HSE06 run on B2CSe (R3m, #160), P substitutional on Se (PSe), 1 in 7 (remark: doubtful) finished: net spin moment of the cell = 0.000 μB, largest spin moment on one atom = 0.000 μB
PBE run on ZnIr2B2 (I4/mmm, #139), (101) slab, 5.8 Å film finished: calculated band gap = 0.00 eV
PBEsol run on CdCl2, S substitutional on Cl (SCl) in a sheet, 1 in 24 (remark: doubtful) finished: electron affinity = 6.98 eV
r2SCAN run on phenacite-type Ge3N4, (0001) slab, 4.6 Å film finished: calculated band gap = 0.71 eV
PBE run on WSiC2 (P3m1, #156), (11-20) slab, 4.7 Å film finished: mean distance to the nearest neighbour = 1.876 Å, distance between the film's outermost nuclei = 3.261 Å, shortest distance between two atoms = 1.825 Å
PBEsol run on Cs5RbCl6 (P-3m1), neutral H interstitial, 36-atom cell (remark: doubtful) finished: largest spin moment on one atom = 0.764 μB
LDA run on diamond-cubic Ge (Fd-3m), (001) surface, 7.2 Å film, hydrogen-capped finished: ionization potential = 5.15 eV
AM05 run on Sc2InAl2N5 (R3m), Zn substituting for Al (site 2 of 2), 1 in 8 (remark: doubtful: it includes the strain energy of another functional's geometry) finished: substitution energy = 3.61 eV